DFT results

We ran r²SCAN on Ag$_3$Cd$_2$CuI$_8$ (C2) and found that its excess enthalpy over a mechanical mixture of I-42m Ag$_2$CdI$_4$ and I-42m Cu$_2$CdI$_4$ is 1.375 meV/atom.